Computed values

CCoTS (Cu2CoSnS4) in No. 121 by PBEsol (remark: not the ground state) -> electronic DOS in a window of about ±0.2 eV centered on the Fermi energy 0.480 states/eV per atom, spin polarisation of the electronic states near the Fermi level -49.40 %, highest spin magnetic moment among all atomic sites 1.848 Bohr magnetons
silicon (Si) in No. 139 by PET-MAD-S 1.6 (machine-learned potential) -> G_VRH 23.70 GPa, Hill Young's modulus E_H 66.37 GPa, C11 166.0 GPa, C12 76.36 GPa, C13 77.43 GPa, C33 206.2 GPa; vs experiment: Si (Fd-3m): shear modulus 66.5 GPa, Young's modulus 161 GPa (polycrystal, approximate value)